crystal & space group & method & formation energy [eV per atom] \\
\hline
AgPdSn & R-3m & PET-OMAD-S (machine-learned potential) & -0.2 \\